DFT results

1. NiPdO2 (No. 47), temperature: 300: r²SCAN+U (remark: without scattering by electrons) r2SCAN+U Boltzmann-transport lattice thermal conductivity κl along the highest-κ direction at room temperature 114.06 W m⁻¹ K⁻¹, orientation-averaged κph at room temperature with all elements monoisotopic (Boltzmann transport, r2SCAN with a Hubbard U correction) 109.41 W m⁻¹ K⁻¹, r2SCAN+U phonon thermal conductivity in the a direction at room temperature from Boltzmann transport theory 114.06 W m⁻¹ K⁻¹, b-axis κL at room temperature from the phonon BTE with r2SCAN+U 88.68 W m⁻¹ K⁻¹, κph ∥ c (300 K, BTE, r2SCAN with Hubbard U) 85.46 W m⁻¹ K⁻¹
2. NiO2 (Fd-3m), temperature: 300: r²SCAN+U r2SCAN+U Boltzmann-transport lattice thermal conductivity κl along the highest-κ direction at room temperature 96.01 W m⁻¹ K⁻¹, orientation-averaged κph at room temperature with all elements monoisotopic (Boltzmann transport, r2SCAN with a Hubbard U correction) 106.67 W m⁻¹ K⁻¹, four-phonon scattering fraction for heat-carrying modes at room temperature from the Boltzmann transport equation with r2SCAN+U 2.0 %, mean free path at which the normalized cumulative κph reaches 0.5 at room temperature in r²SCAN+U BTE calculations 199.4 nm, r2SCAN+U phonon thermal conductivity in the a direction at room temperature from Boltzmann transport theory 96.01 W m⁻¹ K⁻¹, b-axis κL at room temperature from the phonon BTE with r2SCAN+U 96.01 W m⁻¹ K⁻¹
3. La2MnHfO6 (No. 14), temperature: 300: r²SCAN+U (remark: without scattering by spins) r2SCAN+U Boltzmann-transport lattice thermal conductivity κl along the highest-κ direction at room temperature 3.19 W m⁻¹ K⁻¹, orientation-averaged κph at room temperature with all elements monoisotopic (Boltzmann transport, r2SCAN with a Hubbard U correction) 2.89 W m⁻¹ K⁻¹, r2SCAN+U phonon thermal conductivity in the a direction at room temperature from Boltzmann transport theory 3.15 W m⁻¹ K⁻¹, b-axis κL at room temperature from the phonon BTE with r2SCAN+U 2.70 W m⁻¹ K⁻¹, κph ∥ c (300 K, BTE, r2SCAN with Hubbard U) 2.82 W m⁻¹ K⁻¹
4. Ca2AgNi2V3O12 (No. 142), temperature: 300: r²SCAN+U (remark: without scattering by spins) r2SCAN+U Boltzmann-transport lattice thermal conductivity κl along the highest-κ direction at room temperature 2.46 W m⁻¹ K⁻¹, orientation-averaged κph at room temperature with all elements monoisotopic (Boltzmann transport, r2SCAN with a Hubbard U correction) 2.40 W m⁻¹ K⁻¹, r2SCAN+U phonon thermal conductivity in the a direction at room temperature from Boltzmann transport theory 2.46 W m⁻¹ K⁻¹, b-axis κL at room temperature from the phonon BTE with r2SCAN+U 2.46 W m⁻¹ K⁻¹, κph ∥ c (300 K, BTE, r2SCAN with Hubbard U) 2.26 W m⁻¹ K⁻¹
5. AgCu3O2 (No. 166), temperature: 300: r²SCAN+U r2SCAN+U Boltzmann-transport lattice thermal conductivity κl along the highest-κ direction at room temperature 3.26 W m⁻¹ K⁻¹, orientation-averaged κph at room temperature with all elements monoisotopic (Boltzmann transport, r2SCAN with a Hubbard U correction) 2.50 W m⁻¹ K⁻¹, four-phonon scattering fraction for heat-carrying modes at room temperature from the Boltzmann transport equation with r2SCAN+U 20.8 %, mean free path at which the normalized cumulative κph reaches 0.5 at room temperature in r²SCAN+U BTE calculations 5.6 nm, r2SCAN+U phonon thermal conductivity in the a direction at room temperature from Boltzmann transport theory 2.10 W m⁻¹ K⁻¹, b-axis κL at room temperature from the phonon BTE with r2SCAN+U 2.10 W m⁻¹ K⁻¹
6. Mg2W3O8 (No. 186), temperature: 300: r²SCAN+U r2SCAN+U Boltzmann-transport lattice thermal conductivity κl along the highest-κ direction at room temperature 23.62 W m⁻¹ K⁻¹, orientation-averaged κph at room temperature with all elements monoisotopic (Boltzmann transport, r2SCAN with a Hubbard U correction) 19.96 W m⁻¹ K⁻¹, four-phonon scattering fraction for heat-carrying modes at room temperature from the Boltzmann transport equation with r2SCAN+U 1.6 %, mean free path at which the normalized cumulative κph reaches 0.5 at room temperature in r²SCAN+U BTE calculations 103.2 nm, r2SCAN+U phonon thermal conductivity in the a direction at room temperature from Boltzmann transport theory 23.62 W m⁻¹ K⁻¹, b-axis κL at room temperature from the phonon BTE with r2SCAN+U 23.62 W m⁻¹ K⁻¹
7. K2Cu3(SeO3)4 (No. 2), temperature: 300: r²SCAN+U (remark: without scattering by spins) r2SCAN+U Boltzmann-transport lattice thermal conductivity κl along the highest-κ direction at room temperature 1.65 W m⁻¹ K⁻¹, orientation-averaged κph at room temperature with all elements monoisotopic (Boltzmann transport, r2SCAN with a Hubbard U correction) 1.04 W m⁻¹ K⁻¹, r2SCAN+U phonon thermal conductivity in the a direction at room temperature from Boltzmann transport theory 1.65 W m⁻¹ K⁻¹, b-axis κL at room temperature from the phonon BTE with r2SCAN+U 0.64 W m⁻¹ K⁻¹, κph ∥ c (300 K, BTE, r2SCAN with Hubbard U) 0.92 W m⁻¹ K⁻¹
8. MgFeV2O7 (Cc), temperature: 300: r²SCAN+U (remark: without scattering by spins) r2SCAN+U Boltzmann-transport lattice thermal conductivity κl along the highest-κ direction at room temperature 2.74 W m⁻¹ K⁻¹, orientation-averaged κph at room temperature with all elements monoisotopic (Boltzmann transport, r2SCAN with a Hubbard U correction) 2.27 W m⁻¹ K⁻¹, r2SCAN+U phonon thermal conductivity in the a direction at room temperature from Boltzmann transport theory 1.93 W m⁻¹ K⁻¹, b-axis κL at room temperature from the phonon BTE with r2SCAN+U 2.25 W m⁻¹ K⁻¹, κph ∥ c (300 K, BTE, r2SCAN with Hubbard U) 2.33 W m⁻¹ K⁻¹
9. CoCr(BO3)2 (No. 148), temperature: 300: r²SCAN+U (remark: without scattering by spins) r2SCAN+U Boltzmann-transport lattice thermal conductivity κl along the highest-κ direction at room temperature 49.67 W m⁻¹ K⁻¹, orientation-averaged κph at room temperature with all elements monoisotopic (Boltzmann transport, r2SCAN with a Hubbard U correction) 48.02 W m⁻¹ K⁻¹, r2SCAN+U phonon thermal conductivity in the a direction at room temperature from Boltzmann transport theory 49.67 W m⁻¹ K⁻¹, b-axis κL at room temperature from the phonon BTE with r2SCAN+U 49.67 W m⁻¹ K⁻¹, κph ∥ c (300 K, BTE, r2SCAN with Hubbard U) 42.71 W m⁻¹ K⁻¹
10. Sr3LaAgMn2O9 (No. 150), temperature: 300: r²SCAN+U (remark: without scattering by spins) r2SCAN+U Boltzmann-transport lattice thermal conductivity κl along the highest-κ direction at room temperature 2.66 W m⁻¹ K⁻¹, orientation-averaged κph at room temperature with all elements monoisotopic (Boltzmann transport, r2SCAN with a Hubbard U correction) 2.10 W m⁻¹ K⁻¹, r2SCAN+U phonon thermal conductivity in the a direction at room temperature from Boltzmann transport theory 1.78 W m⁻¹ K⁻¹, b-axis κL at room temperature from the phonon BTE with r2SCAN+U 1.78 W m⁻¹ K⁻¹, κph ∥ c (300 K, BTE, r2SCAN with Hubbard U) 2.66 W m⁻¹ K⁻¹
11. Mg4VO5 (No. 139), temperature: 300: r²SCAN+U (remark: without scattering by spins) r2SCAN+U Boltzmann-transport lattice thermal conductivity κl along the highest-κ direction at room temperature 36.66 W m⁻¹ K⁻¹, orientation-averaged κph at room temperature with all elements monoisotopic (Boltzmann transport, r2SCAN with a Hubbard U correction) 34.22 W m⁻¹ K⁻¹, r2SCAN+U phonon thermal conductivity in the a direction at room temperature from Boltzmann transport theory 36.66 W m⁻¹ K⁻¹, b-axis κL at room temperature from the phonon BTE with r2SCAN+U 36.66 W m⁻¹ K⁻¹, κph ∥ c (300 K, BTE, r2SCAN with Hubbard U) 23.78 W m⁻¹ K⁻¹
12. BiMnGaO5 (Pbam), temperature: 300: r²SCAN+U (remark: without scattering by spins) r2SCAN+U Boltzmann-transport lattice thermal conductivity κl along the highest-κ direction at room temperature 4.52 W m⁻¹ K⁻¹, orientation-averaged κph at room temperature with all elements monoisotopic (Boltzmann transport, r2SCAN with a Hubbard U correction) 4.10 W m⁻¹ K⁻¹, r2SCAN+U phonon thermal conductivity in the a direction at room temperature from Boltzmann transport theory 3.80 W m⁻¹ K⁻¹, b-axis κL at room temperature from the phonon BTE with r2SCAN+U 3.90 W m⁻¹ K⁻¹, κph ∥ c (300 K, BTE, r2SCAN with Hubbard U) 4.52 W m⁻¹ K⁻¹
13. β-VO(PO4), temperature: 300: r²SCAN+U r2SCAN+U Boltzmann-transport lattice thermal conductivity κl along the highest-κ direction at room temperature 9.53 W m⁻¹ K⁻¹, orientation-averaged κph at room temperature with all elements monoisotopic (Boltzmann transport, r2SCAN with a Hubbard U correction) 5.38 W m⁻¹ K⁻¹, four-phonon scattering fraction for heat-carrying modes at room temperature from the Boltzmann transport equation with r2SCAN+U 11.9 %, mean free path at which the normalized cumulative κph reaches 0.5 at room temperature in r²SCAN+U BTE calculations 16.5 nm, r2SCAN+U phonon thermal conductivity in the a direction at room temperature from Boltzmann transport theory 2.96 W m⁻¹ K⁻¹, b-axis κL at room temperature from the phonon BTE with r2SCAN+U 9.53 W m⁻¹ K⁻¹
14. Cu2TiO4 (No. 141), temperature: 300: r²SCAN+U (remark: without scattering by spins) r2SCAN+U Boltzmann-transport lattice thermal conductivity κl along the highest-κ direction at room temperature 18.05 W m⁻¹ K⁻¹, orientation-averaged κph at room temperature with all elements monoisotopic (Boltzmann transport, r2SCAN with a Hubbard U correction) 13.56 W m⁻¹ K⁻¹, r2SCAN+U phonon thermal conductivity in the a direction at room temperature from Boltzmann transport theory 18.05 W m⁻¹ K⁻¹, b-axis κL at room temperature from the phonon BTE with r2SCAN+U 18.05 W m⁻¹ K⁻¹, κph ∥ c (300 K, BTE, r2SCAN with Hubbard U) 4.21 W m⁻¹ K⁻¹
15. CuRhO2 (No. 194), temperature: 300: r²SCAN+U r2SCAN+U Boltzmann-transport lattice thermal conductivity κl along the highest-κ direction at room temperature 81.60 W m⁻¹ K⁻¹, orientation-averaged κph at room temperature with all elements monoisotopic (Boltzmann transport, r2SCAN with a Hubbard U correction) 83.91 W m⁻¹ K⁻¹, four-phonon scattering fraction for heat-carrying modes at room temperature from the Boltzmann transport equation with r2SCAN+U 14.2 %, mean free path at which the normalized cumulative κph reaches 0.5 at room temperature in r²SCAN+U BTE calculations 103.9 nm, r2SCAN+U phonon thermal conductivity in the a direction at room temperature from Boltzmann transport theory 81.60 W m⁻¹ K⁻¹, b-axis κL at room temperature from the phonon BTE with r2SCAN+U 81.60 W m⁻¹ K⁻¹
16. LiMnAlF6 (No. 150), temperature: 300: r²SCAN+U (remark: without scattering by spins) r2SCAN+U Boltzmann-transport lattice thermal conductivity κl along the highest-κ direction at room temperature 3.19 W m⁻¹ K⁻¹, orientation-averaged κph at room temperature with all elements monoisotopic (Boltzmann transport, r2SCAN with a Hubbard U correction) 2.99 W m⁻¹ K⁻¹, r2SCAN+U phonon thermal conductivity in the a direction at room temperature from Boltzmann transport theory 2.88 W m⁻¹ K⁻¹, b-axis κL at room temperature from the phonon BTE with r2SCAN+U 2.88 W m⁻¹ K⁻¹, κph ∥ c (300 K, BTE, r2SCAN with Hubbard U) 3.19 W m⁻¹ K⁻¹